DFT results

intermetallic YHfCu2In (No. 136) was studied in DFT (r2SCAN), where its net magnetization equals 0.0 μ_B/atom.
potassium magnesium hydride (K2MgH4) (No. 139) was studied in DFT (r2SCAN), where its net magnetization equals 0.0 μ_B/atom.
Within DFT (r2SCAN), TbPd3Au4 (P-42m) (remark: 4f moments left out) is found to have a net magnetization of 0.0 μ_B/atom.
Gd2Ta3CN4 (P63/mmc) was studied in DFT (r2SCAN), where its net magnetization equals 0.0 μ_B/atom.
Within DFT (r2SCAN), NaLiCO3 (P-62m) is found to have a net magnetization of 0.0 μ_B/atom.
Within r²SCAN+rVV10, CuK2Br2Cl2 (No. 139) (remark: the magnetic order is undecided) is found to have a net magnetization of 0.1 μ_B/atom.
Within DFT (r2SCAN), NaFe2O3F (Cm) is found to have a net magnetization of 0.0 μ_B/atom.
Within DFT (r2SCAN), Ba2NiIrO6 (Fm-3m) is found to have a net magnetization of 0.5 μ_B/atom.